Calculated properties

compound; space group; system; theory; ionization potential (IP) [eV]
ZnBeSiO4; No. 148; (11-20) facet; r2SCAN; 7.3
4H-GaN; P63mc; (11-20) surface; r2SCAN; 6.0
ordered InSb0.5As0.5; No. 115; (1 1 2) facet; r2SCAN+rVV10; 4.9
Cs2Zn2As2Cl; No. 139; (1 1 2) facet; r2SCAN; 3.3
Mg4Nb2WO12; No. 148; (10-17) facet; r2SCAN; 7.2
BaZnI4; P21/c; (101) surface; r2SCAN; 6.7
PbSiF6 (lead silicofluoride); No. 15; (1 1 1) facet; r2SCAN+rVV10; 9.5
Cs4BiSb3; No. 4; (1 0 -1) facet; r2SCAN; 2.1
ordered Ga0.25Al0.75As; No. 115; (1 1 4) facet; r2SCAN; 5.5
BiGeTe3; No. 162; (0001) facet; r2SCAN+rVV10; 5.2
Li2Sr4Ca7Si4S14; P-3m1; (0001) surface; r2SCAN+rVV10; 3.9
SrTi2O5; Cmmm; (010) surface; r2SCAN; 5.5
AgGaSi2P4; I-42m; (102) surface; r2SCAN+rVV10; 5.3
WTe3O9; No. 159; (10-10) facet; r2SCAN+rVV10; 6.8
ZnSb2; No. 14; (1 0 0) facet; r2SCAN+rVV10; 4.5
NiPtS2; No. 84; (1 2 1) facet, non-spin-polarized; r2SCAN; 5.5